DFT results

the dissociation of adsorbed SiH2Cl2 into adsorbed SiH2Cl and Cl on the Si-terminated C54-TiSi2(111) surface precovered with 3.7 N(CH3)2/nm² (A = 1.36 nm²) was studied in RPBE//rev-vdW-DF2 (remark: the layer rearranges into a higher form than its reference, and a lower one may exist; it binds differently on the clean surface; the clean surface's value is doubtful), where its change in transition-state energy from the clean surface, with both energies relative to the gas equals 1.51 eV.
Within RPBE//rev-vdW-DF2, the reaction Ru(EtCp)(dmpd)* → Ru(CH3C(CH)CHC(CH2)CH3)(EtCp)* + H* on Ru(0001) precovered with 10.1 H per nm² (1.59 nm² cell, dmpd: 2,4-dimethylpentadienyl) (remark: the search may have missed a lower arrangement of the layer) is found to have a change in transition-state energy from the clean surface, with both energies relative to the gas of 0.52 eV.
the surface reaction MoF2_ads → MoF_ads + F_ads on Mo(110) with 10.7 × 10¹⁴ cm⁻² of preadsorbed C (A = 1.12 nm²) was studied in optB88-vdW//rev-vdW-DF2 (remark: the same calculation in rev-vdW-DF2 missed its lab check on clean surfaces' barriers; the layer has a lower arrangement that the search missed; the surface itself rearranges; the layer rearranges into a higher form than its reference, and a lower one may exist; may include a further rebuilding of the surface; the saddle is mainly another motion than the bond's breaking), where its change in transition-state energy from the clean surface, with both energies relative to the gas equals -2.53 eV.
Within RPBE//rev-vdW-DF2, the surface reaction Rh(CH2CHCH2)3_ads → Rh(CH2CHCH2)2_ads + CH2CHCH2_ads on Rh(111) with an O precoverage of 5.1 × 10¹⁴ atoms/cm² (A = 1.57 nm²) (remark: the clean surface was searched harder than the layer; only an estimate, as no saddle converged; the clean surface's value is doubtful) is found to have a change in transition-state energy from the clean surface, with both energies relative to the gas of 0.12 eV.